According to DD-PBE0, oxygen replacing fluorine in Sr2CN2F2 (P-3m1, No. 164) (1 out of 8) has a theoretical largest E_g near the Fermi energy of 4.253 eV, a theoretical gap between the highest occupied and lowest unoccupied levels of 2.204 eV, a total spin magnetic moment of the cell of 1 μ_B and a largest atomic spin magnetic moment of 0.866 μ_B.
According to GW (G0W0 from r²SCAN), sulfur replacing fluorine (site 4 of 4) in Sr4Zn3F14 (strontium zinc fluoride) (P-62m, No. 189) (1 out of 28) has a theoretical largest E_g near the Fermi energy of 3.987 eV and a theoretical gap between the highest occupied and lowest unoccupied levels of 3.799 eV.
At the DD-r²SCANH level, nitrogen replacing oxygen in SrCa2TeO6 (R-3, No. 148) (1 out of 18) shows a theoretical largest E_g near the Fermi energy of 4.343 eV, a theoretical gap between the highest occupied and lowest unoccupied levels of 4.343 eV, a total spin magnetic moment of the cell of 1 μ_B and a largest atomic spin magnetic moment of 0.733 μ_B.
At the HSE06 level, a neutral cesium-site vacancy in intermetallic CsNa2Bi (R-3m, No. 166) (32-atom simulation cell) shows a theoretical largest E_g near the Fermi energy of 0.418 eV and a theoretical gap between the highest occupied and lowest unoccupied levels of 0.000 eV.
At the HSE06 level, a neutral As-on-Ga antisite (site 7 of 7) in Ga7P4As3 (Cm) (42-atom cell) shows a theoretical largest E_g near the Fermi energy of 0.728 eV and a theoretical gap between the highest occupied and lowest unoccupied levels of 0.728 eV.
According to r²SCAN+D3(BJ), germanium replacing carbon in Y2CI2 (R-3m, No. 166) (1 out of 7) has a theoretical largest E_g near the Fermi energy of 0.734 eV and a theoretical gap between the highest occupied and lowest unoccupied levels of 0.734 eV.
At the SOGGA11 level, NiNbO4 (I41md) shows a theoretical largest E_g near the Fermi energy of 0.368 eV and a theoretical gap between the highest occupied and lowest unoccupied levels of 0.368 eV.
According to rMS-RPBEl, Sb substituting for S in chalcopyrite CuGaS2 (I-42d) (1 in 16) has a theoretical largest E_g near the Fermi energy of 0.704 eV and a theoretical gap between the highest occupied and lowest unoccupied levels of 0.000 eV. Experiment gives undoped CuGaS2 (I-42d) a band gap of 2.4 eV.
At the AM05 level, a neutral gallium-site vacancy (site 1 of 3) in Ga3BN3P (P3m1, No. 156) (32-atom simulation cell) (remark: doubtful: the moment doesn't fit the electron count, so bands are partly filled on this k-mesh) shows a theoretical largest E_g near the Fermi energy of 0.694 eV and a theoretical gap between the highest occupied and lowest unoccupied levels of 0.000 eV.
At the vdW-DF2 level, antimony replacing cobalt in Li2CoSnS4 (lithium cobalt tin sulfide) (Pc, No. 7) (1 out of 4) shows a theoretical largest E_g near the Fermi energy of 0.471 eV and a theoretical gap between the highest occupied and lowest unoccupied levels of 0.171 eV. Experiment gives undoped Li2CoSnS4 (monoclinic, Pc) a band gap of 2.42 eV.
According to HSE06, Hg substituting for Ag in AgF (P63/mmc) (1 in 18) has a theoretical largest E_g near the Fermi energy of 1.058 eV and a theoretical gap between the highest occupied and lowest unoccupied levels of 0.000 eV. Experimentally, undoped AgF (rocksalt, Fm-3m) has a band gap of 2.8 eV (indirect).
At the r²SCAN50 level, Ba2CaMoO6 (C2/m) shows a theoretical largest E_g near the Fermi energy of 6.686 eV and a theoretical gap between the highest occupied and lowest unoccupied levels of 6.686 eV.